HfTiSe3 (space group P3m1) | r2SCAN+rVV10 | magnetization M: 0.01 μB/atom
ZrPtPb (space group F-43m) | HSE06 | computed minimum direct band gap: 2.04 eV | computed band gap in the presence of spin-orbit coupling: 0.97 eV